Relaxed structures from a DFT study of tricarbonyl(1,3-cyclohexadiene)ruthenium adsorbed on hydroxylated monoclinic ZrO2(-111), with 4.5 bridging OH per nm²

They can include metastable forms and reference structures, such as a clean host or a free molecule. Learned potentials proposed many of the starting structures, and made any amorphous part.

A slab (C9H20O81RuZr36), relaxed in r2SCAN+rVV10 with the first 45 atoms held:
147
Lattice="11.9703 0 0 -4.9808 11.1149 0 0 0 31" pbc="T T F"
H 0.136 2.003 5.001
H 6.455 5.707 5.001
H 0.808 9.414 5
H 7.439 2.711 5.131
H 1.79 6.416 5.131
H -3.862 10.115 5.135
O -0.314 2.757 5.399
O 6.005 6.461 5.4
O 0.357 10.167 5.4
O 7.946 3.331 5.665
O 2.297 7.037 5.664
O -3.355 10.739 5.665
O 10.665 0.424 6.316
O 5.014 4.129 6.315
O -0.636 7.834 6.316
O 4.149 0.677 6.63
O 8.146 0.699 6.563
Zr 9.684 2.355 6.648
O -1.501 4.382 6.631
O 2.496 4.404 6.561
Zr 4.033 6.059 6.648
O -3.155 8.109 6.562
O 4.819 8.087 6.63
Zr -1.617 9.764 6.647
Zr 3.741 2.632 7.046
Zr -1.91 6.337 7.046
Zr 4.411 10.042 7.046
Zr 6.226 0.108 7.101
Zr 0.575 3.813 7.1
Zr 6.894 7.518 7.101
O 1.75 2.014 7.175
O 8.07 5.719 7.178
O 2.42 9.424 7.178
Zr 0.501 0.4 7.405
Zr 6.821 4.106 7.405
Zr 1.17 7.811 7.405
O 5.89 2.14 7.743
O 0.24 5.845 7.743
O 6.559 9.55 7.743
O -0.659 2.231 8.026
O 5.661 5.936 8.027
O 0.011 9.641 8.027
O 8.57 3.07 8.241
O 2.919 6.775 8.241
O -2.731 10.48 8.24
O 3.798 3.017 8.984
O -1.854 6.716 8.992
O 4.469 10.423 8.988
O 6.684 0.193 9.313
O 1.033 3.905 9.319
O 7.358 7.605 9.32
O 0.24 0.312 9.548
O 6.563 4.022 9.546
O 0.912 7.726 9.545
Zr 5.561 2.029 9.839
Zr -0.091 5.739 9.847
Zr 6.235 9.44 9.848
O 4.244 0.463 10.007
O -1.403 4.17 10.018
O 4.917 7.874 10.008
Zr -0.285 2.344 10.178
Zr 6.04 6.045 10.17
Zr 0.385 9.75 10.164
Zr 8.62 3.557 10.267
Zr 2.972 7.262 10.258
Zr -2.684 10.962 10.261
O 9.743 1.726 10.421
O 4.092 5.432 10.421
O -1.56 9.135 10.415
Zr 8.427 0.16 10.578
Zr 2.772 3.867 10.578
Zr -2.874 7.57 10.596
O 1.773 1.875 10.876
O 8.103 5.579 10.888
O 2.449 9.286 10.879
O 7.302 1.993 11.099
O 1.651 5.707 11.116
O -3.998 9.399 11.121
O 4.528 2.871 11.429
O 5.209 10.293 11.441
O -1.099 6.598 11.451
O -0.236 2.827 12.214
O 6.097 6.548 12.188
O 0.447 10.244 12.188
O 9.008 3.652 12.405
O 3.342 7.37 12.394
O -2.305 11.062 12.392
O 8.102 0.055 12.685
O 2.443 3.756 12.678
O -3.199 7.458 12.703
Zr 1.53 1.777 13.013
Zr 7.849 5.477 13.025
Zr 2.201 9.196 13.008
O 6.575 3.883 13.193
O 0.275 0.164 13.26
Zr 7.756 2.087 13.314
Zr 2.119 5.792 13.322
O 0.948 7.599 13.301
Zr 4.596 3.267 13.362
Zr -1.044 6.961 13.395
Zr -3.533 9.487 13.354
Zr 5.272 10.673 13.381
O 9.835 1.516 13.84
Zr -1.35 3.524 13.835
O 4.177 5.218 13.794
Zr 4.978 7.249 13.78
O -1.447 8.928 13.813
Zr -0.684 10.963 13.773
O 5.838 1.499 13.862
O 0.204 5.199 13.876
O 6.503 8.898 13.859
O 3.327 1.771 14.105
O -2.325 5.459 14.116
O 3.99 9.178 14.116
O 0.434 2.522 14.739
O 6.687 6.235 14.749
O 1.083 10.019 14.759
O 8.543 3.132 15.02
O 3.03 6.857 15.042
O -2.615 10.586 15.033
H 1.592 10.712 15.194
H 0.913 3.113 15.327
H 7.202 6.855 15.278
H 1.918 0.24 15.404
H 8.066 3.872 15.414
H 2.622 7.662 15.381
O -3.377 7.933 16.117
H 0.554 8.687 16.365
O -1.127 4.065 16.487
C -2.489 7.498 16.709
C -1.142 5.101 16.994
H 1.636 6.455 16.968
C 0.473 8.263 17.361
C 1.077 7.025 17.701
Ru -1.11 6.813 17.816
H -0.958 9.682 18.093
C -0.356 8.827 18.387
C 0.772 6.533 19.005
H 1.082 5.516 19.224
C -2.183 6.514 19.369
C 0.124 8.825 19.821
H 0.839 9.645 19.957
C 0.772 7.48 20.186
O -2.773 6.349 20.335
H 1.808 7.629 20.512
H -0.716 9.039 20.485
H 0.252 7.014 21.025

A slab (C9H20O81RuZr36), relaxed in r2SCAN+rVV10 with the first 45 atoms held:
147
Lattice="11.9703 0 0 -4.9808 11.1149 0 0 0 31" pbc="T T F"
H 0.136 2.003 5.001
H 6.455 5.707 5.001
H 0.808 9.414 5
H 7.439 2.711 5.131
H 1.79 6.416 5.131
H -3.862 10.115 5.135
O -0.314 2.757 5.399
O 6.005 6.461 5.4
O 0.357 10.167 5.4
O 7.946 3.331 5.665
O 2.297 7.037 5.664
O -3.355 10.739 5.665
O 10.665 0.424 6.316
O 5.014 4.129 6.315
O -0.636 7.834 6.316
O 4.149 0.677 6.63
O 8.146 0.699 6.563
Zr 9.684 2.355 6.648
O -1.501 4.382 6.631
O 2.496 4.404 6.561
Zr 4.033 6.059 6.648
O -3.155 8.109 6.562
O 4.819 8.087 6.63
Zr -1.617 9.764 6.647
Zr 3.741 2.632 7.046
Zr -1.91 6.337 7.046
Zr 4.411 10.042 7.046
Zr 6.226 0.108 7.101
Zr 0.575 3.813 7.1
Zr 6.894 7.518 7.101
O 1.75 2.014 7.175
O 8.07 5.719 7.178
O 2.42 9.424 7.178
Zr 0.501 0.4 7.405
Zr 6.821 4.106 7.405
Zr 1.17 7.811 7.405
O 5.89 2.14 7.743
O 0.24 5.845 7.743
O 6.559 9.55 7.743
O -0.659 2.231 8.026
O 5.661 5.936 8.027
O 0.011 9.641 8.027
O 8.57 3.07 8.241
O 2.919 6.775 8.241
O -2.731 10.48 8.24
O 3.796 3.013 8.992
O -1.852 6.717 8.988
O 4.469 10.424 8.988
O 6.684 0.197 9.319
O 1.039 3.9 9.321
O 7.355 7.606 9.316
O 0.243 0.315 9.546
O 6.561 4.021 9.546
O 0.911 7.722 9.546
Zr -0.086 5.733 9.845
Zr 6.231 9.44 9.847
Zr 5.555 2.035 9.853
O 4.244 0.464 10.014
O -1.403 4.169 10.007
O 4.915 7.875 10.009
Zr -0.281 2.341 10.17
Zr 6.037 6.045 10.169
Zr 0.388 9.749 10.162
Zr 8.621 3.559 10.258
Zr 2.97 7.26 10.26
Zr -2.682 10.964 10.261
O 9.745 1.727 10.42
O 4.092 5.432 10.419
O -1.56 9.134 10.416
Zr 8.428 0.158 10.582
Zr 2.783 3.86 10.599
Zr -2.876 7.568 10.584
O 1.778 1.872 10.889
O 8.097 5.582 10.881
O 2.448 9.286 10.877
O 7.307 1.995 11.106
O 1.653 5.696 11.117
O -4.001 9.402 11.113
O -1.109 6.585 11.442
O 5.212 10.291 11.447
O 4.539 2.883 11.458
O -0.223 2.844 12.194
O 6.099 6.55 12.192
O 0.441 10.232 12.185
O 8.997 3.669 12.389
O 3.339 7.372 12.391
O -2.311 11.061 12.396
O 8.097 0.044 12.687
O 2.441 3.749 12.707
O -3.203 7.459 12.69
Zr 1.526 1.779 13.024
Zr 7.844 5.485 13.021
Zr 2.199 9.188 13.016
O 6.587 3.88 13.244
O 0.265 0.18 13.262
Zr 7.763 2.084 13.305
Zr 2.114 5.793 13.324
O 0.937 7.589 13.264
Zr -3.541 9.491 13.331
Zr 4.601 3.265 13.419
Zr -1.052 6.965 13.38
Zr 5.264 10.675 13.388
O 5.848 1.458 13.808
O 9.838 1.529 13.775
Zr -1.353 3.541 13.781
O 4.186 5.239 13.761
Zr 4.969 7.248 13.782
O -1.467 8.924 13.817
Zr -0.676 10.949 13.762
O 0.191 5.199 13.875
O 6.512 8.904 13.875
O 3.324 1.745 14.116
O -2.33 5.467 14.118
O 3.992 9.166 14.11
O 0.391 2.565 14.767
O 6.709 6.265 14.762
O 1.054 9.962 14.759
O 8.624 3.137 15.028
O 3.005 6.842 15.034
O -2.682 10.546 15.049
H 0.898 3.221 15.258
H 7.219 6.895 15.282
H 1.53 10.641 15.253
H 1.816 0.189 15.402
H 8.167 3.897 15.408
H 2.558 7.605 15.417
O 5.175 3.294 15.979
O 8.824 0.346 16.531
C 5.583 2.443 16.645
H -1.229 10.866 16.908
C 7.828 0.693 16.981
H 0.825 9.418 17.229
C -0.612 10.952 17.797
Ru 6.169 1.108 17.861
C 0.521 10.126 17.991
H 3.416 1.586 18.596
C 4.177 0.84 18.804
C 6.855 2.271 19.21
H 2.246 9.905 19.248
C 1.29 10.412 19.164
O 7.228 2.93 20.069
C 4.335 0.468 20.264
C 0.578 10.679 20.474
H -1.559 11.081 20.602
H 4.422 1.379 20.86
H 0.277 9.721 20.913
H 6.258 0.017 21.179
